[HSE06] hexagonal La2O3 [P-3m1], Y on La's site next to a vacancy of O, charge +1, spin 1/2, on the O site with 6 La at a mean 2.73 Å, about Cs symmetry, nucleus: La with 6 O at 2.31 to 2.76 Å, 3.89 Å from the atom with the most spin, mean of 2 alike (remark: the isotropic part lacks core polarization): ¹³⁹La isotropic hyperfine coupling constant = 121 MHz, anisotropic ¹³⁹La hyperfine coupling constant b (A∥ = a + 2b) = 19.7 MHz